Calculated properties

Formula; Functional; Most stable charge with Fermi level in mid gap [e]; Highest stable charge [e]; Lowest stable charge [e]
free-standing 2H-WSe2 monolayer with Sc at the Se site; dielectric-dependent range-separated hybrid r2SCAN; 0.00; 1; -1
Hf_Mo + H adatom pair in a suspended 2H-MoSe2 monolayer; HSE06; -1; 0.00; -1
2H-MoTe2 (monolayer, free-standing), defect: CH2_Te; HSE06; 0.00; 0.00; -1